Simulation summary

PBEsol gives Na2ScBiSb [P4/nmm] (+2.4% biaxial strain in the (001) plane) an a-axis length of 4.333 angstrom, a length of lattice vector c of 16.69 angstrom, a mass density of 4.469 g/cc, a mean nearest-neighbour (NN) spacing of 3.095 angstrom, a min. Bi–1NN distance of 3.074 angstrom and a d_max from Bi to its first coordination shell of 3.482 angstrom.

PBEsol predicts that NaLi2H3 [P-3m1] (-1% uniaxial strain along [11-20]) has a lowest optical phonon frequency at Γ (imaginary shown as negative) of 160.3 cm-1 and an average ε∞ of 3.924.

PBE gives Ca2BiTaO6 [P4/mmm] a cell volume per atom of 15.2 Å3/atom.

PET-OMAD-S (machine-learned potential) predicts that Ge2SiN4 [Pm] (uniaxial strain ∥ [010]: +2%) has a cell volume per atom of 11.9 Å3/atom.

HSE06@PBE gives Y2O2Te [I4/mmm] (+2% biaxial strain in the (001) plane) a theoretical band gap Eg of 1.73 eV.

HSE06@PBE gives β-Si3N4 a theoretical band gap Eg of 5.78 eV. As measured, Si3N4 (amorphous) has a band gap of 5.0 eV (stoichiometric).

PBEsol predicts that TiVO4 [I-4m2] (biaxially strained by +2.4% in the (110) plane) has a density of states N(E) averaged over approximately EF ± 0.2 eV of 0.537 states/eV per atom, an electron spin polarization in an energy window around EF of 92.07 %, a maximum local spin moment of 0.761 Bohr magnetons, a ΔE vs. the undeformed cell of 7.834 meV/atom and a mean in-plane stress σ∥ (positive = tensile) of 4.772 GPa.

LDA gives a sheet of NiTe (ε_biax = +1.2% in plane) a density of states N(E) averaged over approximately EF ± 0.2 eV of 0.928 states/eV per atom.